Calculated properties

[ωB97M-V//ωB97X-D3(BJ)] gaseous Sc(vinyl)Cl2, name: dichloro(vinyl)scandium (remark: not checked against measurements): vertical ionization energy = 10.34 eV, adiabatic ionization energy (the cation is rearranged) = 9.10 eV, vertical electron affinity = 0.84 eV, adiabatic electron affinity (the anion is rearranged) = 1.28 eV, anion vertical detachment energy (the anion is rearranged) = 1.69 eV